DFT results

According to LDA, CaRu₂S₄O₂ (space group C2, monoclinic) (remark: doubtful: it includes the strain energy of another functional's geometry) has an energy of mixing from CaRu2O6 and CaRu2S6 in the P-31m structure of 111.3 meV/atom.
At the HSE06 level, PbIrF₆ (space group R-3, rhombohedral) shows a largest spin moment on one atom of 0.635 μB.